First-principles data

| Formula | Case | Method | Remark | Ligand-uptake reaction energy [eV] |
|---|---|---|---|---|
| (0001) surface of fluorinated α-Al₂O₃, 15.3 F atoms/nm² | reaction Al* + F* + HBr(g) → AlBr* + HF(g) at a top Al atom (originally bonded to 3 O and 3 F), A = 1.37 nm² per surface cell | rev-vdW-DF2//r2SCAN+rVV10 | not checked against measurements | 1.40 |
| (100) surface of β-ZrF₄ with one ZrF₄ unit added | reaction Zr(Me2amd)* + F* + H(Me2amd)(g) → Zr(Me2amd)2* + HF(g) (Me2amd = N,N'-dimethylacetamidinate) at the added Zr atom (originally bonded to 6 F), A = 1.54 nm² per surface cell | rev-vdW-DF2//r2SCAN+rVV10 | not checked against measurements | 0.20 |
| HfF₄(100) with an extra HfF₄ formula unit | reaction Hf* + PMe3(g) → Hf(PMe3)* at the added Hf atom (originally bonded to 6 F), A = 1.52 nm² per surface cell | ωB97M-V//r2SCAN+rVV10 | not checked against measurements | -1.49 |
| AlF₃ in the amorphous phase | reaction AlCl2* + F* + HCl(g) → AlCl3* + HF(g) at a top Al atom (originally bonded to 5 F), A = 1.39 nm² per surface cell | RPBE//r2SCAN+rVV10 | not checked against measurements; a state may be metastable; one site of one small amorphous model | 0.98 |
| β-phase ZrF₄(100) | reaction Zr(NMe2)* + F* + HNMe2(g) → Zr(NMe2)2* + HF(g) at a top Zr atom (originally bonded to 6 F), A = 1.54 nm² per surface cell | RPBE//r2SCAN+rVV10 | not checked against measurements; a state may be metastable | 1.87 |
| CdF2(111) | reaction Cd(hfac)* + F* + Hhfac(g) → Cd(hfac)2* + HF(g) at a top Cd atom (originally bonded to 7 F), 1.50 nm² cell | rev-vdW-DF2//r2SCAN+rVV10 | not checked against measurements | 0.03 |
| adsorbate-free m-HfO₂(1̄11) | reaction Hf(CH3COO)3* + CH3COOH(g) → Hf(CH3COO)4* + H* (on O) at a top Hf atom (originally bonded to 6 O), A = 1.31 nm² per surface cell | HSE06-D3(BJ)//r2SCAN+rVV10 | not checked against measurements; a state may be metastable; crowded by its periodic images; the last uptake includes an O atom's return to its site | -0.54 |
| MgCl2(10-14) | reaction Mg(OiPr)* + Cl* + iPrOH(g) → Mg(OiPr)2* + HCl(g) at a top Mg atom (originally bonded to 5 Cl), 1.56 nm² cell | RPBE//r2SCAN+rVV10 | not checked against measurements | 0.81 |
| GaF₃(011̄2) at its fivefold site | reaction Ga(HCOO)2* + F* + HCOOH(g) → Ga(HCOO)3* + HF(g) at a top Ga atom (originally bonded to 5 F), A = 2.01 nm² per surface cell | rev-vdW-DF2//r2SCAN+rVV10 | not checked against measurements; a state may be metastable | 0.41 |
| CoCl₂(101̄4) with an extra CoCl₂ formula unit | reaction Co* + TMEDA(g) → Co(TMEDA)* (TMEDA = tetramethylethylenediamine) at the added Co atom (originally bonded to 4 Cl), A = 1.49 nm² per surface cell | RPBE//r2SCAN+rVV10 | not checked against measurements; its electronic state is in doubt | -1.07 |
| AlOF in the amorphous phase | reaction AlI* + F* + SiI4(g) → AlI2* + SiFI3(g) at a top Al atom (originally bonded to 4 F and 2 O), 1.39 nm² cell of a rebuilt version of the surface | r2SCAN+rVV10 | not checked against measurements; a state may be metastable; one site of one small amorphous model | 0.22 |
| F-covered monoclinic ZrO₂(1̄11), 18.0 F atoms/nm² | reaction Zr* + PMe3(g) → Zr(PMe3)* at a top Zr atom (originally bonded to already come out onto the surface, 6.4 Å from its site, and has 6 F), 1.33 nm² cell of a rebuilt version of the surface | rev-vdW-DF2//r2SCAN+rVV10 | not checked against measurements; a state may be metastable; the surface has many rebuilt forms, and lower ones may exist; the surface is metastable, as it has a lower form | -1.05 |
| NiCl2(10-14) | reaction Ni* + Cl* + Hdmae(g) → Ni(dmae)* + HCl(g) (dmae = 2-dimethylaminoethoxide) at a top Ni atom (originally bonded to 5 Cl), 1.44 nm² cell | ωB97M-V//r2SCAN+rVV10 | not checked against measurements | -0.83 |
| bare rutile SnO2(110) | reaction Sn(tfac)* + Htfac(g) → Sn(tfac)2* + H* (on O) (tfac = trifluoroacetylacetonate) at a top Sn atom (originally bonded to 5 O), 1.29 nm² cell | HSE06-D3(BJ)//r2SCAN+rVV10 | not checked against measurements; a state may be metastable; crowded by its periodic images; sensitive to the slab's thickness | 0.03 |
| bare β-Ga2O3(010) | reaction Ga(CF3COO)* + CF3COOH(g) → Ga(CF3COO)2* + H* (on O) at a top Ga atom (originally bonded to 3 O), 1.37 nm² cell | rev-vdW-DF2//r2SCAN+rVV10 | not checked against measurements; a state may be metastable; the surface is metastable, as it has a lower form | -2.64 |
| clean wurtzite ZnO(101̄0) surface | reaction ZnCl2* + THF(g) → ZnCl2(THF)* at a top Zn atom (originally bonded to 3 O), A = 1.34 nm² per surface cell | rev-vdW-DF2//r2SCAN+rVV10 | not checked against measurements; a state may be metastable | -0.87 |
| clean surface of amorphous HfO₂ | reaction Hf(acnac)* + Hacnac(g) → Hf(acnac)2* + H* (on O) (acnac = 4-iminopent-2-en-2-olate) at a top Hf atom (originally bonded to 5 O), A = 1.19 nm² per surface cell | r2SCAN+rVV10 | not checked against measurements; a state may be metastable; one patch of a glass that a learned potential made | -0.91 |
| ZnF₂(110) with an extra ZnF₂ formula unit | reaction Zn* + F* + SiCl4(g) → ZnCl* + SiFCl3(g) at the added Zn atom (originally bonded to 5 F), A = 1.65 nm² per surface cell | ωB97M-V//r2SCAN+rVV10 | not checked against measurements | -0.95 |
| (0001)-oriented LaF₃ surface | reaction La* + F* + SiBr4(g) → LaBr* + SiFBr3(g) at a top La atom (originally bonded to 9 F), A = 1.33 nm² per surface cell | rev-vdW-DF2//r2SCAN+rVV10 | not checked against measurements | -0.62 |
| (100)-oriented LiF surface | reaction Li* + F* + SiCl4(g) → LiCl* + SiFCl3(g) at a top Li atom (originally bonded to 5 F), A = 1.18 nm² per surface cell | RPBE//r2SCAN+rVV10 | not checked against measurements | -0.01 |
| clean In₂O₃(111) surface of the bixbyite phase | reaction In(OCH3)* + CH3OH(g) → In(OCH3)2* + H* (on O) at a top In atom (originally bonded to 5 O), A = 1.78 nm² per surface cell | RPBE//r2SCAN+rVV10 | not checked against measurements; a state may be metastable | -0.87 |
| hexacoordinate site on the (100) face of ScF₃ | reaction ScCl2* + F* + SiCl4(g) → ScCl3* + SiFCl3(g) at a top Sc atom (originally bonded to 6 F), A = 1.62 nm² per surface cell | ωB97M-V//r2SCAN+rVV10 | not checked against measurements; a state may be metastable | 0.12 |
| δ-ZnCl2(100) | reaction Zn* + pyridine(g) → Zn(py)* (py = pyridine) at a top Zn atom (originally bonded to 4 Cl), 1.82 nm² cell | ωB97M-V//r2SCAN+rVV10 | not checked against measurements | -0.90 |
| fluorinated anatase TiO₂(101) at 10.3 F/nm² | reaction TiCl* + F* + SiCl4(g) → TiCl2* + SiFCl3(g) at a top Ti atom (originally bonded to 4 O and 2 F), A = 1.16 nm² per surface cell | ωB97M-V//r2SCAN+rVV10 | not checked against measurements; a state may be metastable | -0.16 |